Simulation summary

Q: What does MS-B86bl give for Co5Pt4 (#139) (remark: doubtful: it includes the strain energy of another functional's geometry)?
A: The formation enthalpy is -0.1 eV atom⁻¹.

Q: What does GGA-PBEsol give for Hf6PdGa2 (#189)?
A: The formation enthalpy is -0.4 eV atom⁻¹.